Relaxed structures from a DFT study of Fe on Al's site in LaAlO3 (R-3c)

They can include metastable forms and reference structures, such as a clean host or a free molecule. Learned potentials proposed many of the starting structures, and made any amorphous part.

A periodic cell (Al31FeLa32O96, charge -1, net moment 4 μB), relaxed in DD-r2SCAN (22.6% exact exchange):
160
Lattice="0 0 -13.0462 0 -12.3347 4.3487 -10.6821 6.1673 4.3487" pbc="T T T"
La -2.668 1.535 -11.954
O -0.17 -4.648 -9.763
O -1.259 -2.187 -9.791
La -5.337 -0.002 -9.784
O -2.827 -0.006 -9.777
Al -0.006 -3.092 -8.699
Al -2.682 1.539 -8.693
Al -10.68 6.167 -8.694
O -1.435 -8.62 -7.604
O -4.095 -8.324 -7.608
O -2.506 -6.161 -7.621
La -0.003 -6.159 -7.612
O -4.085 -3.984 -7.608
O -6.753 -3.721 -7.607
O -1.42 -3.717 -7.606
O -5.185 -1.541 -7.606
La -2.68 -1.549 -7.611
O -6.77 0.633 -7.598
O -1.478 0.624 -7.571
O -9.436 0.926 -7.608
O -4.114 0.918 -7.622
O -7.843 3.085 -7.628
O -9.43 5.241 -7.634
Al -0.025 -9.228 -6.54
Al -2.674 -4.627 -6.525
Al -5.344 -0.001 -6.523
Al -0.039 -0.013 -6.497
Al -8.016 4.592 -6.539
O -3.926 -5.553 -5.459
O -9.256 -0.638 -5.464
O -9.279 3.66 -5.458
O -1.267 -10.162 -5.426
O -3.927 -9.893 -5.448
La -8.012 -7.697 -5.433
O -5.494 -7.723 -5.419
La -2.68 -7.709 -5.436
O -0.191 -7.679 -5.448
O -6.599 -5.279 -5.45
O -1.261 -5.249 -5.435
La -10.672 -3.09 -5.433
O -8.154 -3.089 -5.428
La -5.351 -3.088 -5.439
O -2.839 -3.092 -5.425
O -6.594 -0.907 -5.433
O -1.256 -0.936 -5.427
O -3.919 -0.635 -5.448
La -8.009 1.532 -5.437
O -5.491 1.531 -5.426
La -2.679 1.544 -5.432
Al -5.338 -6.165 -4.354
Al -0.007 -6.16 -4.35
Al -8.015 -1.54 -4.353
Al -2.672 -1.542 -4.348
Al -5.337 3.077 -4.345
La -5.338 -9.246 -3.261
O -2.528 -9.243 -3.269
O -4.082 -7.06 -3.254
O -6.745 -6.795 -3.26
O -1.417 -6.798 -3.257
O -10.534 -4.624 -3.268
O -5.151 -4.601 -3.323
La -2.665 -4.627 -3.264
O -6.76 -2.426 -3.257
O -9.456 -2.149 -3.302
O -4.088 -2.147 -3.268
O -7.867 0.011 -3.274
La -5.348 0.003 -3.26
O -2.505 0.009 -3.27
O -4.082 2.166 -3.261
O -6.757 2.448 -3.259
O -10.541 4.619 -3.273
La -8.014 4.626 -3.27
La -8.004 -4.619 -3.201
O -1.425 -2.449 -3.248
O -9.43 2.185 -3.248
Al -2.672 -7.709 -2.173
Al -5.305 -3.071 -2.198
Al 0 -3.082 -2.172
Al -8.013 1.542 -2.173
O -6.463 -3.991 -1.16
O -9.327 -3.621 -1.151
O -3.927 -8.62 -1.089
O -6.589 -8.371 -1.093
O -1.262 -8.357 -1.092
O -8.205 -6.287 -1.122
La -10.663 -6.157 -1.059
La -5.346 -6.169 -1.076
O -2.816 -6.175 -1.078
La -0.006 -6.172 -1.086
O -1.23 -4.001 -1.074
O -3.866 -3.708 -1.124
La -8.012 -1.542 -1.077
O -5.485 -1.535 -1.074
La -2.664 -1.534 -1.084
O -0.159 -1.543 -1.09
O -9.269 0.636 -1.087
O -3.924 0.633 -1.089
O -6.595 0.899 -1.099
La -10.678 3.081 -1.087
O -8.159 3.073 -1.073
La -5.341 3.076 -1.083
O -0.193 -10.817 -1.024
Al -0.006 -9.253 0.007
Fe -8.013 -4.625 0.001
Al -2.662 -4.622 -0.003
Al -5.338 0.008 0.003
Al -8.011 4.624 0.006
O -1.418 -9.865 1.112
O -5.153 -7.739 1.101
La -2.664 -7.709 1.089
O -1.417 -5.525 1.101
O -4.077 -5.255 1.079
La -10.68 -3.082 1.078
La -5.363 -3.094 1.06
O -2.517 -3.078 1.082
La -0.006 -3.081 1.089
O -7.821 -2.963 1.123
O -9.437 -0.879 1.095
O -4.085 -0.896 1.096
O -6.747 -0.576 1.112
O -1.415 -0.636 1.088
O -10.535 1.553 1.079
La -8.017 1.552 1.09
O -5.174 1.565 1.067
O -6.77 3.722 1.117
O -9.432 3.991 1.086
O -6.699 -5.629 1.153
O -9.563 -5.259 1.161
Al -2.67 -10.791 2.178
Al -5.319 -6.19 2.193
Al -0.001 -6.168 2.174
Al -8.01 -1.508 2.192
Al -2.672 -1.542 2.175
Al -5.343 3.085 2.176
La -8.022 -4.631 3.203
O -1.259 -11.434 3.261
O -2.838 -9.257 3.274
O -6.57 -7.102 3.303
O -1.248 -7.094 3.261
O -9.266 -6.824 3.259
O -3.909 -6.798 3.257
O -5.492 -4.626 3.27
La -2.676 -4.618 3.258
O -9.281 -2.456 3.262
O -3.928 -2.448 3.263
O -6.596 -2.156 3.287
O -8.183 -0.001 3.281
O -6.59 2.158 3.261
O -9.256 2.451 3.251
Al -2.672 -7.709 4.35
Al -5.346 -3.083 4.347
Al -8.013 1.542 4.35
La -10.675 -6.162 5.441
O -7.872 -6.161 5.429
La -5.353 -6.161 5.435
La -8.014 -1.553 5.435
O -10.532 -1.528 5.421
O -9.427 -3.972 5.452
Al -8.013 -4.625 6.524
O -9.273 -5.529 7.609

A periodic cell (Al31FeLa32O96, charge +1, net moment 2 μB), relaxed in r2SCAN:
160
Lattice="0 0 -13.1111 0 -12.3986 4.3704 -10.7375 6.1993 4.3704" pbc="T T T"
O -1.415 -0.637 -12.011
O -0.153 -4.654 -9.824
La -2.677 -4.647 -9.829
O -1.267 -2.199 -9.836
La -5.366 0.001 -9.831
O -2.833 -0.004 -9.826
La -0.022 -0.01 -9.831
Al -0.001 -3.099 -8.74
Al -2.683 1.549 -8.74
O -2.525 -6.196 -7.653
La -0.001 -6.194 -7.65
O -4.106 -4.009 -7.654
O -5.221 -1.548 -7.659
O -7.893 3.101 -7.658
La -5.363 3.094 -7.653
O -1.425 -8.658 -7.648
O -4.107 -8.382 -7.644
La -5.37 -6.2 -7.642
O -1.418 -3.734 -7.642
La -2.693 -1.553 -7.646
La -8.053 -1.549 -7.642
O -6.791 0.643 -7.645
O -1.417 0.644 -7.641
O -9.475 0.917 -7.641
O -4.105 0.911 -7.648
O -9.464 5.301 -7.63
Al -0.025 -9.289 -6.571
Al -2.686 -4.651 -6.556
Al -5.371 0 -6.557
Al -8.048 4.624 -6.571
Al -0.022 -0.015 -6.538
O -1.249 -10.212 -5.459
O -3.944 -9.945 -5.469
O -5.527 -7.755 -5.451
O -0.148 -7.765 -5.456
La -2.691 -7.745 -5.463
O -3.953 -5.563 -5.468
O -6.636 -5.295 -5.463
O -1.266 -5.301 -5.464
O -8.206 -3.105 -5.453
La -5.368 -3.1 -5.47
O -2.843 -3.107 -5.457
La -0.004 -3.108 -5.457
O -6.634 -0.914 -5.463
O -1.268 -0.922 -5.462
O -9.32 -0.65 -5.461
O -3.949 -0.643 -5.469
La -8.054 1.541 -5.464
O -5.525 1.55 -5.459
La -2.691 1.551 -5.459
O -9.314 3.744 -5.466
Al -10.734 -6.196 -4.363
Al -5.37 -6.198 -4.369
Al -8.052 -1.552 -4.367
Al -2.685 -1.55 -4.37
O -2.535 -9.296 -3.282
La -0.02 -9.284 -3.268
O -4.104 -7.101 -3.274
O -6.791 -6.829 -3.261
O -1.415 -6.843 -3.274
La -2.679 -4.651 -3.28
O -10.569 -4.643 -3.263
La -8.046 -4.647 -3.292
O -5.215 -4.64 -3.281
O -6.788 -2.458 -3.265
O -1.421 -2.456 -3.271
O -9.47 -2.196 -3.26
O -4.102 -2.177 -3.277
O -7.901 0.003 -3.282
La -5.366 0.009 -3.283
O -2.527 0.008 -3.283
La -0.003 0 -3.27
O -9.47 2.202 -3.274
O -4.104 2.201 -3.276
O -6.787 2.461 -3.273
La -8.062 4.622 -3.27
O -10.581 4.663 -3.287
Al -2.685 -7.749 -2.185
Al -5.349 -3.084 -2.202
Al 0 -3.099 -2.183
Al -8.054 1.55 -2.185
O -0.155 -10.858 -1.089
O -3.955 -8.655 -1.095
O -6.642 -8.385 -1.091
O -1.266 -8.398 -1.095
O -8.226 -6.187 -1.059
La -5.35 -6.214 -1.102
O -2.835 -6.202 -1.087
La -0.007 -6.193 -1.087
O -6.63 -4.044 -1.093
O -1.265 -4.01 -1.091
O -9.28 -3.735 -1.067
O -3.954 -3.743 -1.099
O -5.527 -1.563 -1.083
O -0.15 -1.552 -1.081
La -8.045 -1.522 -1.099
La -2.677 -1.546 -1.094
O -9.321 0.639 -1.096
O -3.952 0.635 -1.098
O -6.637 0.898 -1.095
O -8.207 3.097 -1.088
La -5.369 3.095 -1.09
Al -5.372 -9.296 0
Al 0 -9.3 -0.001
Fe -8.054 -4.649 0
Al -2.687 -4.649 0
Al -10.736 -0.003 0.001
Al -5.369 -0.001 0
Al -8.055 4.652 -0.003
O -1.417 -9.935 1.099
La -2.679 -7.753 1.094
O -5.222 -7.733 1.086
O -6.827 -5.564 1.068
O -1.426 -5.554 1.1
O -9.478 -5.255 1.093
O -4.121 -5.286 1.089
O -7.882 -3.111 1.06
La -5.348 -3.09 1.091
O -2.537 -3.095 1.086
La -0.004 -3.101 1.091
O -9.465 -0.914 1.092
O -4.103 -0.901 1.096
O -6.793 -0.644 1.096
La -2.693 1.547 1.089
O -10.582 1.55 1.089
La -8.053 1.559 1.095
O -5.217 1.554 1.084
O -6.788 3.75 1.092
O -9.474 4.014 1.093
Al -2.685 -10.847 2.187
Al -5.345 -6.209 2.201
Al -0.001 -6.2 2.186
Al -8.06 -1.524 2.202
Al -2.685 -1.55 2.186
Al -5.369 3.1 2.185
O -1.264 -11.489 3.285
O -2.845 -9.303 3.284
La 0 -9.298 3.273
O -6.638 -7.103 3.26
O -1.264 -7.116 3.274
O -9.32 -6.841 3.266
O -3.945 -6.84 3.278
La -8.061 -4.652 3.293
O -5.538 -4.655 3.264
O -9.316 -2.469 3.262
O -3.955 -2.463 3.271
O -6.643 -2.201 3.26
O -8.214 -0.001 3.289
O -6.632 2.183 3.272
O -9.317 2.457 3.275
La -8.055 4.649 3.272
Al -2.685 -7.749 4.371
Al -5.374 -3.102 4.364
Al -8.054 1.55 4.371
O -7.901 -6.193 5.454
O -9.471 -4.003 5.464
O -6.789 -3.739 5.462
O -10.58 -1.544 5.452
Al -8.054 -4.649 6.556
O -9.318 -5.56 7.65

A periodic cell (Al31FeLa32O96, net moment 5 μB), relaxed in r2SCAN:
160
Lattice="0 0 -13.1111 0 -12.3986 4.3704 -10.7375 6.1993 4.3704" pbc="T T T"
O -1.256 -7.123 -9.832
O -0.17 -4.658 -9.825
La -2.682 -4.646 -9.831
O -1.264 -2.188 -9.834
La -5.365 0.004 -9.83
O -2.842 0 -9.835
La -0.016 -0.006 -9.835
Al -5.369 -3.097 -8.738
Al -0.002 -3.104 -8.741
Al -2.689 1.549 -8.739
O -1.437 -8.673 -7.651
La -0.002 -6.194 -7.651
O -4.106 -4.017 -7.652
O -4.121 0.917 -7.657
O -7.879 3.094 -7.651
O -9.48 5.263 -7.671
La -5.371 -6.198 -7.645
O -2.514 -6.2 -7.647
O -1.424 -3.733 -7.645
La -8.054 -1.551 -7.645
O -5.202 -1.555 -7.636
La -2.69 -1.554 -7.645
O -6.799 0.626 -7.647
O -1.451 0.626 -7.633
Al -0.019 -9.284 -6.571
Al -2.685 -4.649 -6.555
Al -5.37 0 -6.555
Al -8.057 4.626 -6.571
Al -0.023 -0.009 -6.539
O -1.262 -10.214 -5.456
O -3.944 -9.934 -5.467
O -5.531 -7.752 -5.458
La -2.691 -7.747 -5.465
O -0.182 -7.73 -5.476
O -9.316 -5.559 -5.462
O -3.946 -5.572 -5.473
O -6.633 -5.288 -5.464
O -1.265 -5.272 -5.456
O -8.21 -3.1 -5.463
La -5.371 -3.1 -5.465
O -2.856 -3.099 -5.463
La 0.001 -3.103 -5.461
O -6.627 -0.913 -5.457
O -1.259 -0.93 -5.457
O -9.307 -0.631 -5.475
O -3.94 -0.626 -5.464
La -8.052 1.544 -5.465
O -5.531 1.552 -5.466
La -2.69 1.552 -5.459
O -9.32 3.708 -5.475
Al -5.367 -6.198 -4.372
Al -0.004 -6.196 -4.371
Al -8.056 -1.548 -4.372
Al -2.685 -1.55 -4.37
Al -5.366 3.097 -4.369
La -5.365 -9.299 -3.279
O -2.529 -9.298 -3.277
La -0.014 -9.288 -3.275
O -4.107 -7.11 -3.275
O -6.789 -6.83 -3.277
O -1.423 -6.838 -3.277
O -10.576 -4.655 -3.275
La -2.68 -4.651 -3.28
La -8.054 -4.649 -3.285
O -5.189 -4.641 -3.301
O -6.799 -2.463 -3.275
O -1.43 -2.473 -3.276
O -9.495 -2.172 -3.303
O -4.111 -2.169 -3.283
O -7.897 0 -3.276
La -5.371 0.004 -3.279
O -2.514 0 -3.277
O -9.475 2.188 -3.275
O -4.105 2.173 -3.284
O -6.791 2.461 -3.278
O -10.577 4.648 -3.282
La -8.056 4.633 -3.275
Al -2.685 -7.749 -2.185
Al -5.347 -3.09 -2.201
Al -0.001 -3.099 -2.185
Al -8.054 1.55 -2.185
Al -2.685 1.55 -2.184
O -0.181 -10.857 -1.068
O -3.947 -8.66 -1.093
O -6.629 -8.384 -1.088
O -1.263 -8.387 -1.094
O -8.255 -6.256 -1.131
La -5.356 -6.21 -1.094
O -2.842 -6.199 -1.093
La -0.005 -6.198 -1.09
O -6.56 -4.021 -1.129
O -1.249 -4.017 -1.083
O -9.343 -3.671 -1.132
O -3.919 -3.725 -1.107
La -8.051 -1.533 -1.094
O -5.531 -1.548 -1.087
La -2.68 -1.545 -1.095
O -0.168 -1.544 -1.104
O -9.316 0.639 -1.091
O -3.946 0.634 -1.094
O -6.632 0.912 -1.095
O -8.21 3.1 -1.094
La -5.369 3.095 -1.089
Al -0.003 -9.3 0.003
Fe -8.054 -4.649 0
Al -2.681 -4.648 -0.001
Al -5.369 0.004 0.002
Al -0.001 -0.002 -0.002
Al -8.052 4.648 0.003
La 0.001 -12.398 1.096
O -1.424 -9.926 1.104
O -5.188 -7.767 1.107
La -2.679 -7.751 1.096
O -6.765 -5.628 1.133
O -1.426 -5.564 1.097
O -9.547 -5.278 1.13
O -4.108 -5.283 1.086
La -5.354 -3.093 1.095
O -2.528 -3.1 1.095
La -0.005 -3.103 1.09
O -7.853 -3.043 1.132
O -9.479 -0.915 1.089
O -4.106 -0.911 1.094
O -6.788 -0.608 1.106
O -1.422 -0.639 1.093
O -10.577 1.549 1.097
La -2.688 1.547 1.091
La -8.055 1.556 1.096
O -5.2 1.559 1.086
O -6.801 3.731 1.106
O -9.481 4.013 1.087
Al -5.351 -6.214 2.202
Al 0 -6.199 2.185
Al -8.051 -1.526 2.202
Al -2.685 -1.55 2.186
Al -5.37 3.1 2.186
O -1.264 -11.481 3.282
O -2.856 -9.298 3.278
La 0.001 -9.3 3.276
O -6.612 -7.126 3.304
O -9.309 -6.835 3.276
O -3.933 -6.824 3.281
La -8.054 -4.649 3.286
O -5.532 -4.644 3.276
O -9.318 -2.468 3.278
O -3.948 -2.46 3.278
O -6.628 -2.163 3.302
O -8.229 0.007 3.282
O -6.626 2.176 3.279
O -9.309 2.474 3.277
Al -2.685 -7.749 4.371
Al -8.054 1.55 4.371
O -4.114 -8.375 5.463
O -7.898 -6.198 5.464
O -9.475 -4.011 5.465
O -6.792 -3.739 5.463
O -10.577 -1.546 5.459
O -9.482 0.924 5.463
Al -8.054 -4.649 6.556
La -8.053 -7.747 7.646

A periodic cell (Al31FeLa32O96, charge -1, net moment 4 μB), relaxed in r2SCAN:
160
Lattice="0 0 -13.1111 0 -12.3986 4.3704 -10.7375 6.1993 4.3704" pbc="T T T"
La -2.681 1.542 -12.014
O -0.181 -4.673 -9.812
O -1.261 -2.19 -9.84
La -5.364 -0.002 -9.834
O -2.85 -0.004 -9.828
Al -0.006 -3.108 -8.743
Al -2.696 1.547 -8.737
O -2.505 -6.195 -7.658
La -0.002 -6.191 -7.651
O -4.141 0.931 -7.662
O -7.87 3.1 -7.665
O -9.481 5.257 -7.673
O -1.447 -8.676 -7.644
O -4.122 -8.357 -7.646
O -4.11 -4.016 -7.65
O -6.791 -3.734 -7.646
O -1.431 -3.727 -7.644
O -5.201 -1.551 -7.642
La -2.695 -1.558 -7.649
O -6.811 0.624 -7.637
O -1.492 0.617 -7.608
O -9.49 0.941 -7.646
Al -0.025 -9.276 -6.572
Al -2.687 -4.651 -6.558
Al -5.372 -0.001 -6.557
Al -8.057 4.616 -6.572
Al -0.039 -0.014 -6.531
O -1.266 -10.222 -5.451
O -3.941 -9.934 -5.476
La -8.054 -7.734 -5.46
La -2.695 -7.748 -5.465
O -0.202 -7.717 -5.479
O -3.942 -5.59 -5.488
O -6.628 -5.298 -5.476
O -1.263 -5.265 -5.459
La -10.724 -3.107 -5.46
O -8.204 -3.103 -5.457
La -5.38 -3.106 -5.467
O -2.866 -3.107 -5.455
O -1.256 -0.951 -5.455
O -6.621 -0.92 -5.458
O -9.298 -0.632 -5.49
O -3.932 -0.626 -5.475
La -8.05 1.538 -5.465
O -5.53 1.541 -5.457
La -2.693 1.553 -5.459
O -9.322 3.67 -5.487
O -5.534 -7.763 -5.445
Al -10.734 -6.199 -4.366
Al -5.366 -6.196 -4.375
Al -0.007 -6.192 -4.373
Al -8.056 -1.549 -4.374
Al -2.685 -1.55 -4.37
Al -5.364 3.092 -4.367
La -5.364 -9.294 -3.278
O -2.532 -9.293 -3.284
La 0.001 -9.296 -3.289
O -4.106 -7.105 -3.273
O -6.784 -6.821 -3.273
O -1.427 -6.827 -3.274
O -10.576 -4.65 -3.279
La -2.678 -4.652 -3.281
O -5.167 -4.624 -3.338
O -1.438 -2.474 -3.265
O -6.8 -2.449 -3.27
O -9.509 -2.153 -3.318
O -4.115 -2.148 -3.285
O -7.898 0.01 -3.289
La -5.376 0.003 -3.277
O -2.504 0.008 -3.285
O -9.483 2.189 -3.266
O -4.107 2.166 -3.281
O -6.795 2.468 -3.276
O -10.583 4.644 -3.29
La -8.056 4.647 -3.288
La -8.044 -4.643 -3.203
Al -2.685 -7.749 -2.185
Al -5.331 -3.086 -2.209
Al -8.054 1.55 -2.185
O -6.489 -4.023 -1.159
O -3.944 -8.671 -1.095
O -6.619 -8.402 -1.095
O -1.264 -8.393 -1.097
O -8.261 -6.317 -1.123
La -10.72 -6.189 -1.061
La -5.371 -6.202 -1.08
O -2.839 -6.205 -1.086
La -0.006 -6.204 -1.092
O -1.229 -4.03 -1.077
O -3.878 -3.717 -1.132
O -9.367 -3.629 -1.149
La -8.052 -1.547 -1.081
O -5.524 -1.544 -1.079
La -2.675 -1.541 -1.091
O -0.169 -1.549 -1.098
O -9.313 0.632 -1.093
O -3.939 0.628 -1.096
O -6.625 0.911 -1.104
La -10.732 3.097 -1.092
O -8.21 3.09 -1.08
La -5.369 3.092 -1.089
O -0.203 -10.874 -1.031
Al -0.004 -9.302 0.006
Fe -8.054 -4.649 0
Al -2.674 -4.647 -0.003
Al -5.365 0.009 0.003
Al -8.052 4.649 0.005
O -1.428 -9.908 1.118
O -5.168 -7.781 1.109
La -2.676 -7.75 1.095
O -6.74 -5.67 1.149
O -1.43 -5.564 1.106
O -4.104 -5.276 1.081
La -5.388 -3.11 1.062
O -2.52 -3.095 1.088
La -0.006 -3.097 1.094
O -7.846 -2.982 1.124
O -9.489 -0.896 1.096
O -4.11 -0.909 1.1
O -6.786 -0.57 1.118
O -1.426 -0.632 1.092
O -10.577 1.559 1.087
La -8.058 1.562 1.096
O -5.189 1.573 1.072
O -6.809 3.732 1.121
O -9.487 4.02 1.088
O -9.618 -5.275 1.16
Al -2.683 -10.847 2.188
Al -5.345 -6.222 2.202
Al 0 -6.2 2.185
Al -8.051 -1.516 2.202
Al -2.685 -1.55 2.186
Al -10.736 3.101 2.187
Al -5.37 3.101 2.187
La -8.064 -4.656 3.203
O -1.261 -11.482 3.28
O -2.865 -9.303 3.288
O -6.599 -7.145 3.319
O -1.248 -7.141 3.276
O -9.307 -6.85 3.271
O -3.923 -6.822 3.274
O -5.532 -4.649 3.28
La -2.689 -4.641 3.274
O -9.324 -2.478 3.274
O -3.944 -2.467 3.279
O -6.627 -2.157 3.304
O -8.238 0 3.295
O -6.618 2.159 3.277
O -9.297 2.476 3.267
Al -2.685 -7.749 4.371
Al -5.374 -3.1 4.367
Al -8.054 1.55 4.371
O -10.574 -1.536 5.446
La -10.728 -6.192 5.467
O -7.904 -6.195 5.458
La -5.383 -6.191 5.461
O -9.48 -4 5.477
La -8.054 -1.564 5.461
Al -8.054 -4.649 6.556
O -9.317 -5.565 7.646
